normal spinel Mg2SnO4 by SCAN0 → computed minimum direct band gap 4.816 eV
GdCoPbSi2 (Aem2), at 7.5 GPa by HSE06 → computed band gap 0.0 eV
MnRuRhGa (R3m), at 12 GPa by rMS-RPBEl → net magnetization 0.0 μB/atom
BaBe2MgB2O6F2 (P-3) by r²SCAN → formation energy per atom -3.2 eV atom⁻¹
CuGeF6 (P-31c) by r²SCAN → net magnetization 0.1 μB/atom
alpha-V2O5 (Pmmn) by rev-vdW-DF2 → threshold energy for strong absorption (10 per micrometer) 2.281 eV, optical reflectance for 589 nm light 28.67 %, 589 nm refractive index 3.303, absorption index k at 589 nm 0.071, 193 nm refractive index 1.974, absorption index k at 193 nm 1.821; vs observed: refractive index 2.42
Ti4CrN5 (I4/mmm) by PBEsol → volume 9 Å^3/atom
Zr3S2Se2Te2 (P3m1), P3m1 order with 33% unlike pairs by LDA → N(E) within ~0.4 eV of EF 0.297 states/eV per atom